Task: estimate the LAK on r²SCAN geometries result for the metal with the most spin at an O vacancy (charge +1) in amorphous In-Ga-Zn oxide (In:Ga:Zn = 2:1:1) (remark: not checked against measurements; a learned potential made the glass; the isotropic part lacks core polarization; such forms are almost never the stable ones; some sites may ionize in a larger cell).
Answer: ¹¹⁵In isotropic hyperfine interaction, mean over 18 In sites 2510 MHz, minimum ¹¹⁵In a_iso across the 18 sites where that metal is indium 1203 MHz, maximum isotropic ¹¹⁵In hyperfine coupling constant among 18 sites where that atom is In 4073 MHz, 1σ scatter of the indium-115 isotropic hyperfine interaction over 18 sites where that metal is In 1033 MHz and isotropic ¹¹⁵In hfcc, average of the 11 sites where it's bound to 4 O 2899 MHz

Q: What does r2SCAN give for an O atom (bonded to 1 Ga and 2 Zn at 1.86 to 1.95 Å) in amorphous oxide with a metal composition of In:Ga:Zn = 1:1:4 (sample 5, generated by quenching, no defect introduced) (remark: such values missed their lab check; a learned potential made the glass)?
A: The nuclear quadrupole coupling constant C_Q of ¹⁷O is 5.71 MHz and the quadrupolar asymmetry is 0.86.